formula & space group & system & functional & remark & result \\
\hline
CGeSi2(11-20) surface & R3m, No. 160 & 8.4 Å film & PBEsol & doubtful: the cells may differ in a second way, such as a distortion that only some of them made, so their differences needn't come from the stated change & mean NN distance 2.009 Å \\
CoNiRu(010) surface & Imm2, No. 44 & 5.3 Å film & PBEsol & - & mean NN distance 2.438 Å; film thickness t from the outermost nuclear positions 3.447 Å; closest atom–atom distance 2.413 Å \\